Simulation summary

At the DFT (PBEsol) level, the band of the symmetric Si-H stretch of SiH3 bonded to Si (one mode per cell) at the reacting site after the step Si2H6(g) → Si2H5* + H* (at the two atoms of one dimer (bare Si and bare Si)) on Si(001)-2×1 with adsorbed H on all spectator sites (2.4 nm² supercell) (remark: the product may have lower forms) shows a harmonic wavenumber of 2120 cm-1.
At the r2SCAN+rVV10 level, the band of the Si-O stretch of OH bonded to Si (mixed with the motion of the slab's own bonds; the higher in wavenumber of 2 such; one mode per cell) at the reacting site before the step O-H* + O-HfCl3* → (O)2HfCl2* + HCl (earlier: HfCl4 binds at O-H and loses Cl as HCl) on amorphous SiO2 with 4.1 OH per nm² (1.5 nm² cell) (remark: such values missed their lab check in r2SCAN+rVV10; one small patch, and a learned potential made the glass) shows a harmonic wavenumber of 1052 cm-1 and a harmonic wavenumber with D in place of H of 1019 cm-1.
At the PBEsol at r2SCAN's lattice level, N substituting for P in zincblende GaP (charge 0, Td symmetry, local vibrational mode: the only one, 3-fold degenerate) shows a harmonic wavenumber (64-site cell, one k-point) of 470 cm-1.
According to r2SCAN+rVV10, the band of the Hf-O stretch of O bonded to two Al and Hf (mixed with the skeletal bend at Al bonded to six O; Al-O stretch of O bonded to two Al and Hf; one mode per cell) at the reacting site before the step O-HfCl3* + H2O → O-HfCl2(OH)* + HCl (earlier: HfCl4 binds at O-H and loses Cl as HCl) on surface-hydroxylated α-Al2O3(0001) with bridge-bonded OH at an areal density of 15.3 nm⁻² (1.4 nm² supercell) (remark: such values missed their lab check in r2SCAN+rVV10) has a harmonic wavenumber of 761 cm-1 and a harmonic wavenumber with D in place of H of 756 cm-1.